- Yb2AgAuIn4 [Amm2, no. 38]: DFT (r2SCAN) (remark: doubtful: two programs disagree under PBEsol) a 7.512 Å, c lattice constant 10.81 Å